Simulation summary

Within LAK, monoclinic Hf4CN3 in C2/c, no. 15 (+4.5% shear deformation between [010] and [100]) is found to have a density of states within about 0.4 eV of the Fermi energy of 0.248 states/eV per atom.